Computed values

Ir2CoV3 (space group C2/m); PBEsol (remark: doubtful: the cell and its end members may not have kept one structure); mixing enthalpy with respect to P4/mmm VIr and P4/mmm VCo: -2.792 meV atom⁻¹